Calculated properties

crystal, system, theory, remark, gas-phase electronic part of the Gibbs energy barrier at 25 °C [kJ/mol], continuum solvation part of the Gibbs energy barrier at 25 °C [kJ/mol], zero-point part of the Gibbs energy barrier at 25 °C [kJ/mol], thermal enthalpy part of the Gibbs energy barrier at 25 °C [kJ/mol], entropic (-TΔS) part of the Gibbs energy barrier at 25 °C [kJ/mol]
"B–N bond rupture of B(NH2)2–NHB(NH2)2, a boron nitride cluster model, by water-solvated HF", "3 additional explicit water molecules, 1 M etchant, associative mechanism", ωB97M-V/SMD//B3LYP-D4, "this method missed its lab check; probably overstates the barrier, as another protonated group would leave first", 87.6, -47.9, -0.5, -1.7, 3.7
aqueous oxidation of the Si-Si bond of SiHF2-SiH3 (a silicon cluster model) by H2O2 with F⁻, "microsolvated by 3 additional waters, 1 M etchant with its components preassociated, oxidation via a stepwise route", ωB97M-V/SMD//B3LYP-D4, this method missed its lab check, 57.6, 15.8, -10.7, -1.9, 2.7